Computed values

According to r2SCAN ΔSCF, substitutional Hf on the Al site in alpha-Al2O3 (No. 167) (charge +1, atom: Al with 6 O at 1.83 to 2.02 Å, 2.8 Å from the defect) (remark: such values missed their lab check, which had only other elements) has an E_B(Al 2p) − E_B(Al 2p, perfect crystal) of 0.53 eV, an initial-state term of ΔE_B(Al 2p) (defective minus perfect crystal) of 0.55 eV and a final-state contribution to the Al 2p core-level shift relative to the perfect crystal of -0.02 eV.